DFT results

Crystal & System & Theory & Remark & Result \\
\hline
α-cristobalite SiO2(101) with 4.9 NH2 per nm² & reaction N-H* + SiCl4 → N-SiCl3* + HCl (first ligand exchange), 1.63 nm² cell & rev-vdW-DF2//r2SCAN+rVV10 & not checked against measurements; the surface is metastable, as it has a lower form & adsorption energy prior to reaction (negative values indicate binding) -0.40 eV; reaction energy from separated reactants to separated products -0.05 eV; ΔE from infinitely separated reactants to infinitely separated products for the best of the sites tested -0.17 eV; E(adsorbed products before desorption) − E(separated reactants) -0.25 eV; desorption energy of the gas-phase product 0.20 eV \\
Si(001)-(2×1):H surface, apart from the reacting sites & reaction SiH3Cl(g) → SiH3* + Cl* (dissociative adsorption) at neighbouring atoms of two dimers in one row (bare Si and bare Si), 2.36 nm² cell & ωB97M-V//r2SCAN+rVV10 & not checked against measurements & adsorption energy prior to reaction, negative for binding -0.39 eV; E(product) − E(separated reactants) -2.88 eV \\